Simulation summary

CdSbSe3 in R-3 by rVV10 => elastic constant C44 7.14 GPa, Poisson's ratio (Hill average) 0.316
Cd2P2Ra in P-3m1 by PET-MAD-S 1.6 (machine-learned potential) => elastic constant C44 17.30 GPa, Poisson's ratio (Hill average) 0.289, longitudinal speed of sound in a polycrystal 3.617 km/s, transverse speed of sound in a polycrystal 1.971 km/s, elastic Debye temperature 217.8 K
HgMg3Mn2Se6 in P3m1 by PBEsol (remark: not the ground state) => elastic constant C44 12.03 GPa, largest spin moment on one atom 4.335 μB, Poisson's ratio (Hill average) 0.380, longitudinal speed of sound in a polycrystal 3.877 km/s, transverse speed of sound in a polycrystal 1.708 km/s, elastic Debye temperature 193.7 K
AsBi2Ga4Sb in P3m1 by PBEsol => elastic constant C44 21.25 GPa, Poisson's ratio (Hill average) 0.280, longitudinal speed of sound in a polycrystal 3.547 km/s, transverse speed of sound in a polycrystal 1.960 km/s, elastic Debye temperature 212.7 K
ordered In0.2Al0.8Sb in I-4m2 by MACE-MPA-0 (machine-learned potential) => elastic constant C44 30.57 GPa, Poisson's ratio (Hill average) 0.298, Vickers hardness (empirical estimate) 3.530 GPa, longitudinal speed of sound in a polycrystal 4.275 km/s, transverse speed of sound in a polycrystal 2.292 km/s, elastic Debye temperature 242.5 K
Sc3Ag2Zn in P4/mmm by MACE-MPA-0 (machine-learned potential) => elastic constant C44 49.61 GPa, Poisson's ratio (Hill average) 0.285, longitudinal speed of sound in a polycrystal 4.437 km/s, transverse speed of sound in a polycrystal 2.432 km/s, elastic Debye temperature 298.0 K
BaGe2Mg4Si in P4/mmm by SevenNet-l3i5 (machine-learned potential) => elastic constant C44 21.50 GPa, Poisson's ratio (Hill average) 0.300, longitudinal speed of sound in a polycrystal 4.538 km/s, transverse speed of sound in a polycrystal 2.425 km/s, elastic Debye temperature 280.8 K
Ag2BeGeO4 in I-4 by PBEsol => elastic constant C44 11.80 GPa, Poisson's ratio (Hill average) 0.423, longitudinal speed of sound in a polycrystal 4.952 km/s, transverse speed of sound in a polycrystal 1.806 km/s, elastic Debye temperature 269.3 K
Bi4GeMg2Si in I-4 by PBEsol => elastic constant C44 17.24 GPa, Poisson's ratio (Hill average) 0.349, longitudinal speed of sound in a polycrystal 2.975 km/s, transverse speed of sound in a polycrystal 1.433 km/s, elastic Debye temperature 148.9 K
ordered Hg0.5Zn0.5Se in P-4m2 by PBEsol => elastic constant C44 28.62 GPa, Poisson's ratio (Hill average) 0.345, longitudinal speed of sound in a polycrystal 3.496 km/s, transverse speed of sound in a polycrystal 1.700 km/s, elastic Debye temperature 193.2 K
C2NbSiTi2 in P-6m2 by PET-MAD-S 1.6 (machine-learned potential) => elastic constant C44 163.6 GPa, Poisson's ratio (Hill average) 0.248, longitudinal speed of sound in a polycrystal 7.964 km/s, transverse speed of sound in a polycrystal 4.609 km/s, elastic Debye temperature 658.8 K
Hf2V3Co in R-3m by SevenNet-0 (machine-learned potential) => elastic constant C44 19.00 GPa, Poisson's ratio (Hill average) 0.437, longitudinal speed of sound in a polycrystal 4.377 km/s, transverse speed of sound in a polycrystal 1.462 km/s, elastic Debye temperature 197.4 K
CdPb6STe6 in R3m by MACE-MPA-0 (machine-learned potential) => elastic constant C44 21.55 GPa, Poisson's ratio (Hill average) 0.315, longitudinal speed of sound in a polycrystal 2.860 km/s, transverse speed of sound in a polycrystal 1.486 km/s, elastic Debye temperature 154.1 K
CHfN3V3 in I4mm by MACE-MPA-0 (machine-learned potential) => elastic constant C44 80.79 GPa, Poisson's ratio (Hill average) 0.300, longitudinal speed of sound in a polycrystal 7.029 km/s, transverse speed of sound in a polycrystal 3.758 km/s, elastic Debye temperature 586.4 K
ZrAu2Al in P63/mmc by PET-OMat-S (machine-learned potential) => elastic constant C44 49.78 GPa, Poisson's ratio (Hill average) 0.351, longitudinal speed of sound in a polycrystal 4.111 km/s, transverse speed of sound in a polycrystal 1.969 km/s, elastic Debye temperature 248.0 K
TiRhNiAl in F-43m by PBEsol => elastic constant C44 100.5 GPa, Drude plasma energy (mean over directions) 3.823 eV, resistivity times mean free path, ρλ (mean over directions) 9.998 10⁻¹⁶ Ω m², Poisson's ratio (Hill average) 0.396
Hf2MoPd in Fm-3m by PBEsol => elastic constant C44 73.70 GPa, Poisson's ratio (Hill average) 0.311, longitudinal speed of sound in a polycrystal 4.588 km/s, transverse speed of sound in a polycrystal 2.404 km/s, elastic Debye temperature 308.9 K
Ba4ClHN2 in R-3m by MACE-MPA-0 (machine-learned potential) => elastic constant C44 17.32 GPa, Poisson's ratio (Hill average) 0.300, longitudinal speed of sound in a polycrystal 3.546 km/s, transverse speed of sound in a polycrystal 1.894 km/s, elastic Debye temperature 211.1 K
CdF6ScTl in P312 by PET-MAD-S 1.6 (machine-learned potential) => elastic constant C44 11.55 GPa, Poisson's ratio (Hill average) 0.353, longitudinal speed of sound in a polycrystal 3.114 km/s, transverse speed of sound in a polycrystal 1.485 km/s, elastic Debye temperature 187.0 K
In2Ga5Sb7 in R3m by r2SCAN => elastic constant C44 26.07 GPa, Poisson's ratio (Hill average) 0.254, Vickers hardness (empirical estimate) 4.368 GPa, longitudinal speed of sound in a polycrystal 3.979 km/s, transverse speed of sound in a polycrystal 2.286 km/s, elastic Debye temperature 241.5 K
RbBrF2 in R-3m by PBEsol => elastic constant C44 -0.85 GPa
In3LiP2Se2 in P-4m2 by MACE-MPA-0 (machine-learned potential) => elastic constant C44 24.63 GPa, Poisson's ratio (Hill average) 0.296, longitudinal speed of sound in a polycrystal 3.900 km/s, transverse speed of sound in a polycrystal 2.101 km/s, elastic Debye temperature 233.4 K
Cd2HgS4Zn in P-4m2 by PET-MAD-S 1.6 (machine-learned potential) => elastic constant C44 27.45 GPa, Poisson's ratio (Hill average) 0.360, longitudinal speed of sound in a polycrystal 4.038 km/s, transverse speed of sound in a polycrystal 1.887 km/s, elastic Debye temperature 219.3 K
ordered Sn0.5Ge0.5Te2 in P-42c by r2SCAN (remark: doubtful: it relaxed to a cell whose proportions differ from the given one's by over 8%) => elastic constant C44 15.87 GPa, highest zone-centre vibration of the computed cell 248.3 cm⁻¹, Poisson's ratio (Hill average) 0.309, longitudinal speed of sound in a polycrystal 2.286 km/s, transverse speed of sound in a polycrystal 1.202 km/s, elastic Debye temperature 119.6 K